Simulation summary

r2SCAN gives tetragonal MgAgCu₂ (I-4m2) a calculated band gap E_g of 0.00 eV. MACE-MPA-0 (machine-learned potential) gives monoclinic NaLa₂RbTe₄ (P2/m) a heat of formation of -1.46 eV/atom. PBEsol predicts that InGaAl2Sb4 (P-42m) has a lowest zone-center optical phonon frequency (negative if imaginary) of 41.64 cm⁻¹. HSE06 gives tetragonal NbRuRhAl (I-4m2) an elastic constant C13 of 185.2 GPa, an elastic constant C33 of 361.2 GPa, an elastic constant C44 of 116.2 GPa, a Poisson's ratio ν_H in the Hill approximation of 0.302, a polycrystalline longitudinal sound velocity of 6.514 km/s and a shear sound speed (polycrystalline) of 3.470 km/s. MS-PBEl gives orthorhombic TaNb₂W₃ (Amm2) a cell volume per atom of 16.6 Å3/atom. r2SCAN+SOC gives tetragonal Cd₂PtAg (P4/mmm) a DOS within ~0.2 eV of E_F of 0.276 states/eV per atom. r2SCAN predicts that Li3Ag3Sb2O8 (R3) has a cell volume per atom of 13.3 Å3/atom. r2SCAN predicts that BaHfSb2 (R-3m) has a heat of formation of -0.92 eV/atom. r2SCAN gives monoclinic Ba₂CaPbSe₄ (P2/m) (remark: doubtful) a m_h* (harmonic average over directions) of 0.617 m_0. N12 predicts that Cs2Mg2AsSb (P4mm) has a m_h* (harmonic average over directions) of 0.507 m_0, a G_VRH of 11.76 GPa, a Young's modulus (Voigt–Reuss–Hill average) of 27.54 GPa, an elastic constant C11 of 48.10 GPa and an elastic constant C12 of 5.51 GPa. PBEsol predicts that tetragonal caesium tellurate (Cs₂TeO₄) (I4/mmm) has a lowest zone-center optical phonon frequency (negative if imaginary) of 76.05 cm⁻¹, a mean high-frequency relative permittivity of 4.211 and a mean long-wavelength refractive index of 2.052. AK13 gives trigonal CaMg₂S₃ (P-3m1) a calculated lowest direct band-gap energy E_dir of 4.802 eV. PBEsol predicts that tetragonal Hf₂Mo₂C₃ (I4/mmm) has a heat of formation of -0.51 eV/atom. WC gives hexagonal TaNb₂C₃ (P-62c) a DOS within ~0.4 eV of E_F of 0.615 states/eV per atom. mTASK predicts that orthorhombic K₂Li₂SnTe₄ (Fmm2) has a calculated lowest direct band-gap energy E_dir of 2.185 eV. PBEsol gives tetragonal BaAgCuAs₂ (I-4m2) (keeping the BaMgCuAs₂ lattice) a (ρλ)_c of 18.25 10⁻¹⁶ Ω m². r2SCAN predicts that orthorhombic PbTi₂O₅ (Pmmn) (at 1.5 gigapascals) has a cell volume per atom of 13.0 Å3/atom. r2SCAN+rVV10 gives Ni3In (Pm-3m) a DOS within ~0.2 eV of E_F of 0.685 states/eV per atom, an average Fermi velocity of 2.982 10⁵ m/s, a spin polarization near the Fermi level of -64.00 % and a largest on-site spin moment of 0.356 Bohr magnetons. MACE-MPA-0 (machine-learned potential) predicts that trigonal MgCdSSe (P3m1) (at 3 gigapascals) has a cell volume per atom of 25.3 Å3/atom. HSE06 gives Sn3S5Te (P3m1) (remark: doubtful: it includes the strain energy of another functional's geometry) a heat of formation of -0.32 eV/atom. PBEsol predicts that orthorhombic Y₃TaS₇ (Cmcm) has a G_VRH of 32.78 GPa, a Young's modulus (Voigt–Reuss–Hill average) of 86.91 GPa, a Poisson's ratio ν_H in the Hill approximation of 0.326, a polycrystalline longitudinal sound velocity of 5.289 km/s and a shear sound speed (polycrystalline) of 2.690 km/s. HSE06 gives hexagonal CaHgO₂ (P6₃/mmc) a calculated lowest direct band-gap energy E_dir of 4.037 eV, a m_h* (harmonic average over directions) of 1.188 m_0, a G_VRH of 20.33 GPa, a Young's modulus (Voigt–Reuss–Hill average) of 55.78 GPa, an elastic constant C11 of 96.76 GPa and an elastic constant C12 of 34.97 GPa. HSEsol predicts that tetragonal GdIr₂Si₂ (I4/mmm) (under biaxial strain of -1% in the (001) plane) has a net spin moment of 0.00 Bohr magnetons per atom. HSE06 gives monoclinic lutetium orthotantalate (LuTaO₄) (P2/c) (+2.4% uniaxial deformation along [010], cell otherwise fixed) a lowest zone-center optical phonon frequency (negative if imaginary) of 91.39 cm⁻¹. r2SCAN predicts that trigonal Cd₂Be₂SeTe₃ (P3m1) has a cell volume per atom of 27.2 Å3/atom. PBEsol predicts that monoclinic InAl₃SbAs₃ (Pm) has a lowest zone-center optical phonon frequency (negative if imaginary) of 45.31 cm⁻¹. r2SCAN+SOC gives hexagonal Ti₃Cu₄Sn₂ (P-62m) a heat of formation of -0.14 eV/atom. PBEsol gives rhombohedral Ga₇N₃SbAs₃ (R3) an enthalpy of mixing ΔH_mix from the R3 end members Ga₇N₃As₄ and Ga₇N₃Sb₄ of 14.56 meV/atom. r2SCAN predicts that Ge3Si6C (Cm) has a lowest zone-center optical phonon frequency (negative if imaginary) of 104.3 cm⁻¹. HISS gives tetragonal Sr₂K₂NiO₂Te₂ (I4/mmm) (remark: not the ground state) a largest on-site spin moment of 1.781 Bohr magnetons. PBEsol predicts that monoclinic MgCdZnTe₂Se (C2) has a bulk elastic modulus of 45 GPa. HISS predicts that orthorhombic Ta₃Ru₄Cu (Pmmm) has a cell volume per atom of 14.9 Å3/atom.